First-principles data

| Formula | Symmetry | Case | Method | Remark | Result |
|---|---|---|---|---|---|
| an O vacancy near the interface of SiO2 on Si(111) | - | 5.3 Å into the amorphous SiO2 from interface 1, at a site bonded to 2 Si, Fermi level at the VBM of Si, against O2 molecules | HSE06 hybrid DFT | one site in one model; not checked against measurements | formation energy (charge 0) 5.60 eV |
| aqueous conversion of [NbO(C3H2O4)(C3H3O4)(H2O)2] (distorted pentagonal bipyramidal, singlet, ligand bound by 4 carboxyl O, protonated at carboxyl O) to [NbO(C3H2O4)(C3H3O4)(H2O)] (octahedral, singlet, ligand bound by 4 carboxyl O, protonated at carboxyl O) | - | balanced by liquid water; ligand, in any protonation state: malonate | LC-ωPBE-D3(BJ)/SMD//B3LYP-D4 with no outer waters | not checked against measurements | standard Gibbs energy change at 25 °C 0.4 kJ/mol |
| rutile GeO$_2$ | - | substitutional W impurity at the Ge site (W$_{\mathrm{Ge}}$), net spin 0 μB at charge +2 and 1 μB at charge +1 | r2SCAN meta-GGA | this method missed its lab check | transition level above valence band (+2/+1) 0.76 eV; transition level below conduction band (+2/+1) 1.74 eV |
| amorphous Ga-Zn mixed oxide with a molar Ga-to-Zn ratio of 5:1 | - | Ga atom (bonded to 4 O; 1.99 Å from the defect) at an O vacancy (charge 0; the missing O was bonded to 3 Ga; nearest metals Ga at 1.5 Å, Ga at 1.5 Å, Ga at 2.0 Å, Ga at 3.2 Å and Zn at 3.3 Å) | r2SCAN meta-GGA | not checked against measurements; a learned potential made the glass; with the core hole its sign may differ | initial-state Ga 1s binding-energy shift (relative to its element's mean in the defect-free film) -0.18 eV; initial-state Ga 1s binding-energy shift (relative to the same atom without the defect) -0.01 eV |
| Ni(PF$_3$)$_4$* ⟶ Ni(PF$_3$)$_3$* + PF$_3$* on Ni/Si-terminated NiSi(111) with a prior PF$_3$ areal density of 1.9 per nm² | - | 1.54 nm² cell | RPBE//rev-vdW-DF2 | the reactant is unbound in this method, so this means little | activation barrier from the adsorbed reactant 2.04 eV |
| α-cristobalite SiO$_2$(101) slab bearing 4.9 single silanols (≡Si-OH) per square nanometer of surface | - | band of the O-H stretch of weakly hydrogen-bonded OH bonded to Si (one mode per cell) at the reacting site after the step O-H* + Hf(MeCp)2Me(OMe) → O-Hf(MeCp)Me(OMe)* + MeCpH, 1.6 nm² cell | r2SCAN+rVV10 | the product may have lower forms | mean length of the stretching bonds 0.966 Å; Cartesian force constant between the bond's two atoms (along the bond) 48.3 eV/Å²; hydrogen-bond length from H to O 2.40 Å |
| NbC | No. 225 | vacancy-mediated Ge diffusion, on C's site, paired with a vacancy of C | PBEsol on r2SCAN geometries | the same calculation in r2SCAN missed its lab check; the ideal crystal is unstable in this method | activation energy of diffusion at a fixed vacancy concentration 3.29 eV |
| AlN(10$\bar{1}$0) fully covered with Al-NH$_2$ and N-H groups (one NH$_2$ per top Al, one H per top N) | - | O atom (bonded to Mo; accepting an H bond from N; one of 2 alike) of intact adsorbed MoO2Cl2, coverage 1.08 per nm² | r2SCAN ΔSCF on r2SCAN+rVV10 geometries | its lab check passed, but had no case like this; less sure, as electrons probably drifted into a level that the hole pulls down | core-level O 1s binding energy (from the vacuum level of the adsorbate-free surface, calibrated to one measured line) 534.73 eV |
| Pd/Hf(0001) (single adatom) | - | - | transition-state theory on RPBE with PBEsol's prefactor | the same calculation in r2SCAN+rVV10 missed its lab check on barriers; the slab's magnetism may be an artefact | rate per path of hopping in the easiest direction (25 °C) 8.9e+07 s⁻¹; rate per path of hopping in the easiest direction (100 °C) 6.8e+08 s⁻¹; rate per path of hopping in the easiest direction (250 °C) 7e+09 s⁻¹; rate per path of hopping in the easiest direction (400 °C) 2.5e+10 s⁻¹ |
| Sn–O bond cleavage in Sn(OH)F$_2$-OSn(OH)$_3$ (a cluster model of SnO$_2$) by HF together with H$_3$O⁺ in aqueous solution | - | 3 further explicit waters, etchant at 1 mol/L, its parts already together, a path on which the metal first binds the new group | LC-ωPBE-D3(BJ)/SMD//B3LYP-D4 | this method missed its lab check; the change with temperature is unreliable; the metal has fewer neighbors than in many solids, so may react far more easily than its film; the metal may hold too few waters; ωB97M-V's barriers on metals are below measured ones; forms with a further bridge, which can be much lower, were left out | log10 of the Eyring rate per bond in s⁻¹ (80 °C, 1 mol/L of preassociated etchant) 1.6 |
| Mo monomer on Al(111) with a quarter of the first-layer atoms replaced by Mn | - | - | transition-state theory on PBEsol | not checked against measurements; the adatom is metastable, as it's lower once it enters or rearranges the surface; a lower route may have been missed; the adatom is partly embedded, or the surface buckles under it; the added element's arrangement is assumed; the prefactor is assumed, and may be tenfold off | rate per path of hopping in the easiest direction (25 °C) 2.4e-38 s⁻¹; rate per path of hopping in the easiest direction (100 °C) 4.1e-28 s⁻¹; rate per path of hopping in the easiest direction (250 °C) 2e-16 s⁻¹; rate per path of hopping in the easiest direction (400 °C) 6.6e-10 s⁻¹ |
| zinc-blende GaAs | No. 216 | vacancy–Be complex (V$_{\mathrm{Ga}}$–Be$_{\mathrm{Ga}}$), net spin 2 μB at charge -2 and 1 μB at charge -3 | r2SCAN meta-GGA | the pair isn't bound at some charges; such values missed their lab check | relaxation energy (charge -2, from the geometry of charge -3) 0.08 eV; Huang Rhys factor (charge -2, from the geometry of charge -3) 5.8; effective phonon energy (charge -2, along the -2/-3 configuration coordinate) 12 meV; relaxation energy (charge -3, from the geometry of charge -2) 0.11 eV; Huang Rhys factor (charge -3, from the geometry of charge -2) 7.1; effective phonon energy (charge -3, along the -2/-3 configuration coordinate) 14 meV |
| polar o-Hf$_{0.25}$Zr$_{0.75}$O$_2$ with 3.12% of the cations replaced by Ti | - | stress-free, one quasi-random Zr24Hf7TiO64 cell, lowest unconstrained path found for polarization reversal in 32 formula units | DFT (PBEsol) | not checked against measurements; its saddle is one of uniform reversal | switching barrier 43.4 meV per formula unit |
| hydroxylated wurtzite ZnO(0001), with 5.6 bridging OH per nm² | - | Cl atom (bonded to Si; accepting an H bond from O) of intact adsorbed SiHCl3, coverage 0.92 per nm² | r2SCAN ΔSCF on r2SCAN+rVV10 geometries | its lab check passed, but had no case like this; the slab has an unscreened polarization field; the slab's own field lowers the top's lines by roughly 0.2 eV against the substrate's; at best metastable, as a reacted form is lower; a bond of the surface opens | core-level Cl 2p3/2 binding energy (from the vacuum level of the adsorbate-free surface, calibrated to one measured line) 202.18 eV |
| an As vacancy near the interface of Al2O3 on In0.5Ga0.5As(110) | - | 3.1 Å into the In0.5Ga0.5As from interface 1, the upper (110) face of In0.5Ga0.5As against Al2O3, at a site bonded to 2 Ga + 2 In | HSE06 hybrid DFT | one site in one model | net spin moment (charge state -3) 0.00 μB; shortest distance across the vacancy, Ga-In (charge state -3) 2.66 Å |
| Nb at the Σ3 (112)[1-10] symmetric tilt grain boundary in fcc Rh | - | one solute atom per 0.71 nm² | r2SCAN meta-GGA | not checked against measurements | free-surface segregation energy from a substitutional site in bulk Rh (negative if bound) (solute left where the cleavage finds it) 0.14 eV |
| GaAlAs$_2$ (space group P-4m2) with 6.25% of the As atoms replaced by Se (1.4×10²¹ cm⁻³) | - | ordered alloy, periodic array of neutral dopants, at the undoped r2SCAN lattice, no spin-orbit coupling | TASK on r2SCAN geometries | not checked against measurements | Fermi level above the conduction band edge (undoped host with as many electrons in rigid bands) 0.586 eV; density of states at the Fermi level (undoped host with as many electrons in rigid bands) 6.9e+21 per eV per cm³ |
| reaction CpIn(g) + HI(g) → InI(g) + C5H6(g) | - | - | r2SCAN-D4//ωB97X-D3(BJ) | - | reaction enthalpy at 298 K -41.7 kJ/mol |
| amorphous In-Ga mixed oxide with a molar In-to-Ga ratio of 2:1 | - | O atom (bonded to 3 In and 1 Ga at 1.96 to 2.25 Å), defect-free, quenched sample 5 | r2SCAN with semicore states | such values missed their lab check; a learned potential made the glass | quadrupole coupling C_Q of ¹⁷O -2.13 MHz |
| complex of one nitrogen vacancy and 2 hydrogen atoms near the interface of Al$_2$O$_3$ on GaN(0001) | - | 1.5 Å into the GaN from interface 1, the Ga face, (0001), of GaN against Al2O3 | TASK | one site in one model; one charge is only metastable; an unsure charge correction; the same calculation in HSE06 missed its lab check | transition level above valence band of GaN (-1/-3) 3.61 eV; transition level above valence band of GaN (-2/-3) 3.46 eV |
| the intermediate in the aqueous cleavage of the Si-O bond of Si(OSiH3)2(SiH3)-OSiH3 (a cluster model of silicon's native oxide) by H3PO4 | - | 3 further explicit waters, etchant at 1 mol/L, associative path; at this point: adduct | ωB97M-V/SMD//B3LYP-D4 | - | Si-O Wiberg bond order (bond to the leaving group) 0.66; intrinsic atomic orbital charge on the central Si 1.47 e; intrinsic atomic orbital charge on the leaving O -0.98 e |
| adsorbed RuCl2(CO)3 on Ru(0001) with preadsorbed O at 7.9 atoms/nm² | - | A = 1.02 nm² | rev-vdW-DF2 | this method missed its lab check on clean surfaces | adsorption energy (negative if bound) -2.86 eV |
| gaseous SnMe2(NMe2) | - | name: (dimethylamido)dimethyltin | G0W0@ωB97X-D3(BJ)//ωB97X-D3(BJ) | not checked against measurements | binding energy of occupied level 7 (counted from the highest, with levels of like energy grouped) 10.9 eV; binding energy of occupied level 8 (counted from the highest, with levels of like energy grouped) 12.9 eV; binding energy of occupied level 9 (counted from the highest, with levels of like energy grouped) 13.6 eV; binding energy of occupied level 10 (counted from the highest, with levels of like energy grouped) 13.8 eV; binding energy of occupied level 11 (counted from the highest, with levels of like energy grouped) 14.0 eV; binding energy of occupied level 12 (counted from the highest, with levels of like energy grouped) 14.2 eV |
| a Si vacancy near the interface of Si3N4 on Si(111) | - | 0.7 Å into the Si from interface 1, at a site bonded to 1 N + 3 Si | r2SCAN meta-GGA | one site in one model; a nearby site is lower; a lower state of another sort isn't counted; the same calculation in HSE06 missed its lab check | effective correlation energy U (charge -1) 0.48 eV |
| baddeleyite-type HfO$_2$ | - | F–Ti complex (F$_{\mathrm{i}}$–Ti$_{\mathrm{Hf}}$), charge -2, spin 1/2, about C1 symmetry, nucleus: Hf with 7 O at 2.01 to 2.32 Å, 3.72 Å from the atom with the most spin | HSE06 hybrid DFT | hardly checked against measurements for such a metal; the isotropic part lacks core polarization | isotropic ¹⁷⁷Hf hyperfine coupling a 8.45 MHz; axial ¹⁷⁷Hf hyperfine coupling b (A∥ = a + 2b) 0.48 MHz |
| non-crystalline In–Ga–Zn oxide with [In]:[Ga]:[Zn] = 4:1:1 | - | O atom (bonded to 2 In and 1 Ga; 3.57 Å from the defect) at an O vacancy holding one H (charge -1; as H on metal; the missing O was bonded to 2 In, 1 Ga and 1 Zn; nearest metals In at 1.7 Å, Ga at 1.8 Å, Zn at 2.3 Å, In at 2.5 Å and Zn at 3.8 Å) | HSE06 on r2SCAN geometries | such values missed their lab check; a learned potential made the glass; metals trap two of the electrons, and in HSE06 such forms are almost never as stable as charge +1 | quadrupole coupling C_Q of ¹⁷O 4.91 MHz |
| interstitial O near the HfO$_2$/GaN(0001) interface | - | 3.3 Å into the GaN from interface 1, the Ga face, (0001), of GaN against HfO2, bonded to 4 Ga at charge +2, bonded to 2 Ga + 1 N at charge 0 | HSE06 hybrid DFT | one site in one model; includes a wider rearrangement of the stack; the defect moves or rebonds away from this site; this method missed its lab check | effective correlation energy U (charge +1) 0.06 eV |
| CCCH$_2$CH$_2$C(O)O + O → CCCH$_2$CHC(O)O + OH reaction with all species adsorbed on Ir(100) | - | - | rev-vdW-DF2 | this method missed its lab check; the barrier may be too low, as DFT didn't follow the whole path | activation barrier from the separately adsorbed reactants 1.29 eV |
| interstitial hydrogen in amorphous indium gallium zinc oxide (In:Ga:Zn = 1:1:2) | - | 162-atom sample no. 1, Fermi level at the conduction band minimum, against ½H2 | HISS | a learned potential made the glass; not checked against measurements | formation energy at the most stable site (charge +1) -0.96 eV |
| reaction SiH3CH3* → CH3* + SiH3* on Si-terminated Mo3Si(110) precovered with 7.4 CH3 per nm² | - | 1.35 nm² cell | optB88-vdW//rev-vdW-DF2 | the same calculation in rev-vdW-DF2 missed its lab check on clean surfaces' barriers; the layer rearranges into a lower form than its reference; the layer has a lower arrangement that the search missed; the layer rearranges into a higher form than its reference, and a lower one may exist | reverse activation barrier from the separately adsorbed products 0.33 eV |
| 4H-SiC | No. 186 | S–As complex (S$_{\mathrm{C}}$–As$_{\mathrm{Si}}$), 4H polytype, charge +1, on the Si site with 4 C at 1.89 to 1.90 Å and the C site with 4 Si at 1.88 to 1.90 Å, atom: S with 3 Si at 2.14 Å and 1 As at 2.67 Å, part of the defect | r2SCAN ΔSCF | such values missed their lab check, which had only other elements | core-level S 2p binding-energy shift (relative to S on C's site at charge +2) -1.24 eV; initial-state part of the S 2p shift (relative to S on C's site at charge +2) -1.27 eV; final-state (screening) part of the S 2p shift (relative to S on C's site at charge +2) 0.03 eV |
| amorphous In-Zn mixed oxide with a molar In-to-Zn ratio of 5:1 | - | O atom (bonded to 4 In; 3.59 Å from the defect) at an O vacancy holding two H (charge +2; as one H on metal and a hydroxyl; the missing O was bonded to 3 In; nearest metals In at 1.9 Å, In at 2.2 Å, In at 2.7 Å, In at 3.1 Å and In at 3.3 Å) | r2SCAN meta-GGA | such values missed their lab check; a learned potential made the glass | quadrupole coupling C_Q of ¹⁷O 3.32 MHz; field-gradient asymmetry η 0.24 |